Calculated properties

Task: estimate the DFT-r2SCAN result for cubic BAs (F-43m).
Answer: volumetric mass density 5.20 g/cm³, decomposition energy ΔE$_d$ (compound minus competing phases) 19 meV per atom and cohesive energy E$_c$ 4.63 eV atom⁻¹
Experiment gives BAs (F-43m) a density of 5.22 g/cm³ (zincblende, 300 K).

Q: What does DFT-r2SCAN give for Ca1 O5 Ru2 (Cmc2$_1$)?
A: The volumetric mass density is 6.29 g/cm³, the decomposition energy ΔE$_d$ (compound minus competing phases) is 175 meV per atom and the cohesive energy E$_c$ is 5.18 eV atom⁻¹.